Calculated properties

| crystal | space group | case | theory | average electron effective mass [m_0] |
|---|---|---|---|---|
| K2SnAs2 | Ibam, No. 72 | -0.8% uniaxial strain along [010] | PBEsol | 0.16 |
| Sr2ZrHfO6 | Fm-3m | - | LDA+U | 0.46 |
| Zn3Hg2S4Se | I-4m2, No. 119 | - | LDA | 0.09 |
| In3GaAl2As6 | Cm, No. 8 | +2.4% biaxial strain in the (001) plane | TASK | 0.09 |
| K2CdSiTe4 | Fmm2, No. 42 | - | LDA | 0.48 |
| CsAgCdS2 | I-4m2 | - | PBEsol | 0.21 |
| K3RbMgP2 | R3m, No. 160 | on the lattice of K3RbCdP2 | PBEsol | 0.22 |
| orthorhombic potassium aluminate | - | +1.6% biaxial strain in the (001) plane, other dimensions held | r²SCAN+rVV10 | 0.43 |